- a regular Ge-Ge bond with added F near the interface of GeO2 on Ge(001), 1.1 Å into the Ge from interface 1: DFT (r2SCAN) (remark: one site in one model; not checked against measurements) ΔE_rxn for passivation (ref. molecular F₂, EF at Ge midgap, neg. = exothermic) -2.58 eV, defect passivation energy with HF as the reactant and 1/2 H₂ as the byproduct (Fermi energy at the center of the germanium bandgap, negative if exothermic) 0.24 eV
- F-decorated O vacancy near the interface of amorphous HfO₂ on amorphous SiO₂, in the amorphous SiO₂, 0.8 Å away from interface 1: hybrid DFT (HSE06) (remark: one site in one model; not checked against measurements) energy of reaction for passivation, atoms referenced to F₂ molecules, Fermi energy at midgap of a-HfO₂ (negative = exothermic) -4.13 eV, passivation reaction energy at the midgap Fermi level of amorphous HfO₂, HF consumed and 1/2 H₂ formed (negative if exothermic) -1.23 eV
- F-decorated V_N near the interface between Si₃N₄ and the polar GaN surfaces, 3.4 Å from the Ga-face GaN (0001) interface (interface 1) into the amorphous Si₃N₄: HISS (remark: one site in one model; not checked against measurements) energy of reaction for passivation, with the atomic chemical potential fixed by F₂ molecules and EF at the centre of the GaN band gap (negative if energy is released) -4.91 eV, ΔEr of passivation by HF releasing 1/2 H₂ (ΔEr < 0 exothermic), EF = midgap of GaN -1.87 eV
- O-vacancy–F complex near the interface of Hf₀.₅Zr₀.₅O₂ on SiO₂ on Si(001), depth 0.1 Å in the amorphous Hf₀.₅Zr₀.₅O₂, from interface 2 (the first interface between SiO₂ and Hf₀.₅Zr₀.₅O₂): HISS (remark: one site in one model; the defect moves or rebonds away from this site; includes a wider rearrangement of the stack; a lower state of another sort isn't counted; a lower structure may be missing; not checked against measurements) ΔE_rxn for passivation (ref. molecular F₂, EF at Si midgap, neg. = exothermic) -4.89 eV, defect passivation energy with HF as the reactant and 1/2 H₂ as the byproduct (Fermi energy at the center of the silicon bandgap, negative if exothermic) -1.85 eV
- Sn on Ga's site with added F near the interface of amorphous HfO2 on amorphous InGaZnO4, 6.2 Å into the amorphous InGaZnO4 from interface 1: hybrid DFT (HSE06) (remark: one site in one model; not checked against measurements) energy of reaction for passivation, atoms referenced to F₂ molecules, Fermi energy at midgap of a-InGaZnO₄ (negative = exothermic) -1.36 eV, passivation reaction energy at the midgap Fermi level of amorphous InGaZnO₄, HF consumed and 1/2 H₂ formed (negative if exothermic) 1.54 eV
- V_N carrying 2 extra F atoms near the Al₂SiO₅/GaN(0001) heterointerface, 1.5 Å from the Al₂SiO₅/Ga-face GaN(0001) interface (interface 1), on the GaN side: DFT (r2SCAN) (remark: one site in one model; the defect moves or rebonds away from this site; includes a wider rearrangement of the stack; not checked against measurements) energy of reaction for passivation, with the atomic chemical potential fixed by F₂ molecules and EF at the centre of the GaN band gap (negative if energy is released) -6.27 eV, passivation reaction energy (negative if exothermic) from 2 HF, releasing H2 (Fermi level at mid-gap of GaN) -0.63 eV
- a Se vacancy with added F near the interface of amorphous Al2O3 on monolayer WSe2, 1.6 Å into the monolayer WSe2 from interface 1: r2SCAN+rVV10 (remark: one site in one model; includes a wider rearrangement of the stack; not checked against measurements) passivation reaction energy (exothermic negative), exchanging atoms with F₂ gas molecules, Fermi level at mid-gap of monolayer WSe₂ -4.71 eV, passivation reaction energy (negative if exothermic) from HF, releasing 1/2 H2 (Fermi level at mid-gap of monolayer WSe2) -1.90 eV
- an In dangling bond (backed by two As and two O) with added F near the interface of Al2O3 on In-terminated InAs(001), 1.0 Å into the InAs from interface 1, the upper cation-terminated (001) face of InAs against Al2O3: HISS (remark: one site in one model; the site was built around H, so may be tight; a lower structure may be missing; the passivant also bonds to other atoms; not checked against measurements) energy of reaction for passivation, with the atomic chemical potential fixed by F₂ molecules and EF at the centre of the InAs band gap (negative if energy is released) -2.73 eV, ΔEr of passivation by HF releasing 1/2 H₂ (ΔEr < 0 exothermic), EF = midgap of InAs 0.31 eV
- V_O carrying 2 extra F atoms near the Al₂O₃/In₀.₅Ga₀.₅As(110) heterointerface, 0.3 Å inside the amorphous Al₂O₃ layer, measured from interface 1 with the upper (110) face of In₀.₅Ga₀.₅As: DFT (r2SCAN) (remark: one site in one model; includes a wider rearrangement of the stack; not checked against measurements) energy of reaction for passivation, with the atomic chemical potential fixed by F₂ molecules and EF at the centre of the In₀.₅Ga₀.₅As band gap (negative if energy is released) -8.18 eV, passivation reaction energy (negative if exothermic) from 2 HF, releasing H2 (Fermi level at mid-gap of In0.5Ga0.5As) -2.55 eV
- V_O–F pair near the amorphous SiO₂/1L MoS₂ heterointerface, in the amorphous SiO₂, 1.8 Å away from interface 1: HSE06+D3(BJ) (remark: one site in one model; includes a wider rearrangement of the stack; not checked against measurements) passivation reaction energy (exothermic negative), exchanging atoms with F₂ gas molecules, Fermi level at mid-gap of monolayer MoS₂ -4.66 eV, passivation reaction energy (negative if exothermic) from HF, releasing 1/2 H2 (Fermi level at mid-gap of monolayer MoS2) -1.76 eV
- F-decorated V_N near the interface between Si₃N₄ and the polar Al₀.₂₅Ga₀.₇₅N surfaces, in Al₀.₂₅Ga₀.₇₅N, 3.9 Å from the metal-polar Al₀.₂₅Ga₀.₇₅N(0001)/Si₃N₄ interface (no. 1): HISS (remark: one site in one model; not checked against measurements) energy of reaction for passivation, with the atomic chemical potential fixed by F₂ molecules and EF at the centre of the Al₀.₂₅Ga₀.₇₅N band gap (negative if energy is released) -4.55 eV, ΔEr of passivation by HF releasing 1/2 H₂ (ΔEr < 0 exothermic), EF = midgap of Al₀.₂₅Ga₀.₇₅N -1.51 eV
- a Si dangling bond (backed by two Si and one O) with added F near the interface of SiO2 on Si0.75Ge0.25(001) strained to Si, 0.8 Å into the Si0.75Ge0.25 from interface 2: hybrid DFT (HSE06) (remark: one site in one model; the site was built around H, so may be tight; a lower structure may be missing; not checked against measurements) energy of reaction for passivation, with the atomic chemical potential fixed by F₂ molecules and EF at the centre of the Si₀.₇₅Ge₀.₂₅ band gap (negative if energy is released) -4.85 eV, ΔEr of passivation by HF releasing 1/2 H₂ (ΔEr < 0 exothermic), EF = midgap of Si₀.₇₅Ge₀.₂₅ -1.95 eV
- Si dangling bond (backed by two Si and one Ge) with added F near the interface of HfO2/SiO2 on Si0.5Ge0.5(001) strained to Si, depth 0.6 Å in Si₀.₅Ge₀.₅, interface 4 = lower (001) Si₀.₅Ge₀.₅ face meeting SiO₂: hybrid DFT (HSE06) (remark: one site in one model; the site was built around H, so may be tight; a lower structure may be missing; not checked against measurements) energy of reaction for passivation, with the atomic chemical potential fixed by F₂ molecules and EF at the centre of the Si₀.₅Ge₀.₅ band gap (negative if energy is released) -4.49 eV, ΔEr of passivation by HF releasing 1/2 H₂ (ΔEr < 0 exothermic), EF = midgap of Si₀.₅Ge₀.₅ -1.58 eV
- an O vacancy with added 2 F near the interface of amorphous Al2O3 on SnO(001), 1.1 Å into the amorphous Al2O3 from interface 1: HISS (remark: one site in one model; not checked against measurements) energy of reaction for passivation, with the atomic chemical potential fixed by F₂ molecules and EF at the centre of the SnO band gap (negative if energy is released) -11.15 eV, passivation reaction energy (negative if exothermic) from 2 HF, releasing H2 (Fermi level at mid-gap of SnO) -5.07 eV
- F-decorated O vacancy near the interface of amorphous La₂O₃ on amorphous SiO₂, in the amorphous La₂O₃, 6.1 Å away from interface 1: DFT (r2SCAN) (remark: one site in one model; a nearby site is lower; a lower state of another sort isn't counted; a lower structure may be missing; includes a wider rearrangement of the stack; not checked against measurements) energy of reaction for passivation, atoms referenced to F₂ molecules, Fermi energy at midgap of a-La₂O₃ (negative = exothermic) -5.61 eV, passivation reaction energy at the midgap Fermi level of amorphous La₂O₃, HF consumed and 1/2 H₂ formed (negative if exothermic) -2.80 eV